At the DFT-PBEsol level, amorphous-phase Ta36Si54C10 (generated by melt quenching) (remark: some light atoms bonded to each other; a learned potential made the glass) shows a typical distance from C to the nearest C of 3.06 Å, a typical distance from C to the nearest Ta of 2.12 Å, a typical distance from C to the nearest Si of 2.24 Å, a typical distance from Ta to the nearest Ta of 2.94 Å, a typical distance from Ta to the nearest Si of 2.58 Å and a typical distance from Si to the nearest Si of 2.43 Å.